We ran r²SCAN+rVV10 on a surface O atom (bonded to 2 Al, and to B of the adsorbate; 0.5 Å above the adsorbate-free surface's top heavy atom; one of 2 alike) beside reacted BCl3 (split into BCl2 (on Al and O) and Cl (on Al)) on bare α-Al2O3(0001) (coverage 0.73 per nm²) (remark: other products may be lower) and found that its minimum O–Al bond length is 1.86 Å, its largest bond length d(O–Al) is 2.04 Å and its O–B bond length to the adsorbate is 1.40 Å.